| Formula | Space group | Case | Functional | Remark | Result |
|---|---|---|---|---|---|
| Ba3Pb5 | Cmcm | r2SCAN-optimized geometry with lattice parameters b < a < c | r2SCAN | - | ballistic conductance per unit area across the (001) plane 0.204 ×10¹⁵ S/m²; ballistic conductance per unit area across the (100) plane 0.171 ×10¹⁵ S/m²; ballistic conductance per unit area across the (010) plane 0.202 ×10¹⁵ S/m²; ballistic conductance per unit area across the (110) plane 0.197 ×10¹⁵ S/m²; ballistic conductance per unit area across the (101) plane 0.183 ×10¹⁵ S/m²; ballistic conductance per unit area across the (011) plane 0.205 ×10¹⁵ S/m² |
| Li3Ga2 | R-3m | geometry optimized at the r²SCAN level | LAK | - | ballistic conductance per unit area across the (0001) plane 0.428 ×10¹⁵ S/m²; ballistic conductance per unit area across the (10-10) plane 0.501 ×10¹⁵ S/m²; ballistic conductance per unit area across the (11-20) plane 0.498 ×10¹⁵ S/m²; ballistic conductance per unit area across the (10-11) plane 0.486 ×10¹⁵ S/m² |
| Heusler Pd2ScAl | Fm-3m | - | r²SCAN + SOC | not checked against measurements; the lattice has imaginary phonons at 295 K in one or more functionals | ballistic conductance per unit area across the (001) plane 0.669 ×10¹⁵ S/m²; ballistic conductance per unit area across the (110) plane 0.771 ×10¹⁵ S/m²; ballistic conductance per unit area across the (111) plane 0.838 ×10¹⁵ S/m²; orientation-averaged ballistic conductance per unit area 0.767 ×10¹⁵ S/m² |
| K2SrIn7 | Cmcm | structure optimized with r2SCAN, axes chosen so that c > b > a | HSE06 | - | ballistic conductance per unit area across the (001) plane 0.146 ×10¹⁵ S/m²; ballistic conductance per unit area across the (100) plane 0.199 ×10¹⁵ S/m²; ballistic conductance per unit area across the (010) plane 0.159 ×10¹⁵ S/m²; ballistic conductance per unit area across the (110) plane 0.194 ×10¹⁵ S/m²; ballistic conductance per unit area across the (101) plane 0.199 ×10¹⁵ S/m²; ballistic conductance per unit area across the (011) plane 0.166 ×10¹⁵ S/m² |